{"formula": "LiOH (anhydrous lithium hydroxide)", "sg": "P4/nmm", "case": "two-dimensional structure, 3-layer", "xc": "r2SCAN+D4", "electron affinity (EA) [eV]": 0.60}
{"formula": "SiS2 (silicon(IV) sulfide)", "case": "slab cut parallel to the (110) plane, ≈10 Å thick, S → Se substitution at the outermost S sites", "xc": "LDA", "electron affinity (EA) [eV]": 4.10}
{"formula": "AgAlCl4 (silver tetrachloroaluminate)", "sg": "C2/m", "case": "two-dimensional structure, 2-layer", "xc": "PBE+D3", "electron affinity (EA) [eV]": 3.16}
{"formula": "AlBNAs", "sg": "R3m", "case": "(11-20)-oriented surface, 9.8 Å thick film", "xc": "LDA", "electron affinity (EA) [eV]": 4.25}
{"formula": "Na2Te", "sg": "Fm-3m", "case": "(111) surface, 12.3 Å film", "xc": "PBE0@PBE", "electron affinity (EA) [eV]": 1.32}
{"formula": "NiPS3 (nickel thiophosphate)", "case": "two-dimensional structure", "xc": "PBE", "remark": "not the ground state", "electron affinity (EA) [eV]": 5.24}
{"formula": "ordered Ga0.75Al0.25As", "sg": "P3m1", "case": "(11-20)-oriented surface, 10.0 Å thick film", "xc": "HSE06+D3(BJ)", "electron affinity (EA) [eV]": 3.70}
{"formula": "LaLuO3 (lanthanum lutetium oxide)", "case": "slab cut parallel to the (11-20) plane, approximately 8 Å thick, indexed in the ordered unit cell, with Y on the outermost La sites", "xc": "PBE", "electron affinity (EA) [eV]": 1.82}